DFT results

Within r2SCAN+rVV10 on rescaled PBEsol geometries, atomic hydrogen adsorbed on the (111) surface of iridium (Ir) [Fm-3m] ((332) vicinal, no reconstruction, step B (close-packed, triangular microfacet), 12.5 Å terraces, 1 H/8.1 Å of step) (remark: this method missed its lab check) is found to have a step-edge binding energy E_b (most favourable terrace site to most favourable step site, positive for attraction to the step) of 0.08 eV, a change in step energy per unit length on moving H from the terrace to the step of -9 meV/Å, a log10 enrichment factor of the preferred step site over the preferred terrace site from dilute-limit Boltzmann statistics at 25 °C of 1.3, a log10 enrichment factor of the preferred step site over the preferred terrace site from dilute-limit Boltzmann statistics at 200 °C of 0.8 and a log10 enrichment factor of the preferred step site over the preferred terrace site from dilute-limit Boltzmann statistics at 400 °C of 0.6.
Within PBEsol, the manganese impurity atom on the (0001) facet of ruthenium metal (Ru) [P63/mmc] (close-packed B step with a triangular microfacet, on unreconstructed stepped (01-19) with terraces averaging 10.5 Å wide between alternating A- and B-type steps, one Mn every 8.1 Å along the step) (remark: the same calculation in r2SCAN+rVV10 missed its lab check) is found to have a step-edge binding energy E_b (most favourable terrace site to most favourable step site, positive for attraction to the step) of 0.15 eV, a change in step energy per unit length on moving Mn from the terrace to the step of -19 meV/Å, a log10 enrichment factor of the preferred step site over the preferred terrace site from dilute-limit Boltzmann statistics at 25 °C of 2.6, a log10 enrichment factor of the preferred step site over the preferred terrace site from dilute-limit Boltzmann statistics at 200 °C of 1.6 and a log10 enrichment factor of the preferred step site over the preferred terrace site from dilute-limit Boltzmann statistics at 400 °C of 1.1.